Q: What does r2SCAN give for tetragonal TiTa(100) surface (#129) (4.9 Å film)?
A: The near-Fermi-level density of states (DOS, window half-width ≈ 0.2 eV) is 1.198 states/eV per atom.